DFT-PBEsol gives Ge$_{4}$Ni$_{2}$Ru in #166 a formation energy of -0.2 eV per atom. BEEF-vdW gives CuPdS$_{6}$Sn$_{2}$ in #8 (remark: doubtful: it includes the strain energy of another functional's geometry) a formation energy of -0.3 eV per atom. r2SCAN+D3(BJ) gives C$_{4}$H$_{12}$I$_{6}$O$_{4}$Ta$_{2}$ in #2 a formation energy of -0.8 eV per atom. AM05 gives CaO$_{3}$Pd in #186 a formation energy of -1.3 eV per atom. MACE-MPA-0 (machine-learned potential) predicts that In$_{3}$Mn$_{4}$W in #123 has a formation energy of 0.1 eV per atom. SevenNet-0 (machine-learned potential) predicts that As$_{2}$HfMn$_{2}$ in #139 (remark: doubtful: it relaxed to a cell whose proportions differ from the given one's by over 8%) has a formation energy of -0.4 eV per atom. PBEsol+D3 gives BaCaHgP2 in Cmc21 (remark: doubtful: it includes the strain energy of another functional's geometry) a formation energy of -1.0 eV per atom. DFT-r2SCAN predicts that a two-dimensional crystal of O$_{6}$ReW has a formation energy of -1.9 eV per atom. DFT-PBEsol gives Ni2Ir4GaAl in P4/mmm a formation energy of -0.3 eV per atom. rVV10 gives C$_{9}$F$_{5}$N in #2 a formation energy of -0.3 eV per atom. PET-OMAD-S (machine-learned potential) gives Zr5NbC5 in C2/m a formation energy of -0.8 eV per atom. SevenNet-l3i5 (machine-learned potential) gives MgMn2Pt9 in P4/mmm a formation energy of -0.4 eV per atom. HSE06+D3(BJ) predicts that GeTe in Pmma (remark: doubtful: it includes the strain energy of another functional's geometry) has a formation energy of 0.1 eV per atom. In the lab, GeTe (R3m) shows a formation enthalpy of -7.8 kcal/mol, or -0.169 eV/atom (298 K). SCAN gives Ca$_{4}$O$_{10}$Ti$_{3}$ in #139 (remark: doubtful: it includes the strain energy of another functional's geometry) a formation energy of -3.5 eV per atom. As measured, Ca4O10Ti3 (orthorhombic, Pbca) has a formation enthalpy of -5671.8 kJ/mol (298 K). MACE-MPA-0 (machine-learned potential) predicts that Al$_{2}$FeIr$_{2}$MnTi$_{2}$ in #115 has a formation energy of -0.7 eV per atom. LAK gives fluorite-type O$_{2}$Sn a formation energy of -1.7 eV per atom. Experimentally, O2Sn (P42/mnm) has a formation enthalpy of -138.2 kcal/mol. optPBE-vdW predicts that BrCrI$_{2}$ in #40 (remark: not the ground state) has a formation energy of -0.8 eV per atom. DFT-r2SCAN gives Co$_{3}$Ni$_{3}$Pd in #160 a formation energy of 0.1 eV per atom. SevenNet-0 (machine-learned potential) predicts that ErScP2O8 in I-4m2, No. 119 has a formation energy of -3.0 eV per atom. BLYP predicts that Br$_{6}$K$_{2}$ScTl in #146 (remark: doubtful: it includes the strain energy of another functional's geometry) has a formation energy of -1.9 eV per atom. SOGGA gives Lu$_{2}$O$_{2}$Sb in #139 a formation energy of -2.7 eV per atom. DFT-r2SCAN gives ordered Hf$_{0.5}$Zr$_{0.5}$Cr$_{2}$ in #164 a formation energy of 0.2 eV per atom. DFT-r2SCAN predicts that Co$_{4}$Ni$_{3}$Pt$_{3}$ in #156 has a formation energy of 0.0 eV per atom. PET-OMat-S (machine-learned potential) gives Y4Sc3 in I4/mmm a formation energy of 0.1 eV per atom. RPA@r2SCAN gives β-InSe in P63/mmc (started as P63/mmc) a formation energy of -0.6 eV per atom. When InSe (phase not stated) is measured, the formation enthalpy is -28 kcal/mol, or -0.607 eV/atom (298 K). TPSS predicts that Ag$_{2}$O$_{3}$SeSiSr in #1 (remark: doubtful: it includes the strain energy of another functional's geometry) has a formation energy of -1.6 eV per atom. DFT-PBEsol predicts that ordered Si$_{0.5}$Ge$_{0.5}$ in #119 has a formation energy of 0.2 eV per atom. DFT (LDA) gives HfS$_{6}$Sn$_{2}$ in #162 (remark: doubtful: it includes the strain energy of another functional's geometry) a formation energy of -0.8 eV per atom. DFT-r2SCAN gives Hg$_{2}$S$_{3}$Se$_{3}$Zn$_{4}$ in #156 a formation energy of -0.6 eV per atom. DFT (LDA) gives Al$_{3}$BCo$_{6}$Y$_{2}$ in #187 (remark: doubtful: it includes the strain energy of another functional's geometry) a formation energy of -0.4 eV per atom. PET-MAD-S 1.6 (machine-learned potential) predicts that Y4HfN5 in I4/m has a formation energy of -2.0 eV per atom. PET-MAD-S 1.6 (machine-learned potential) gives ordered Sc$_{2}$Si$_{0.5}$Ge$_{0.5}$S in #65 a formation energy of -1.5 eV per atom.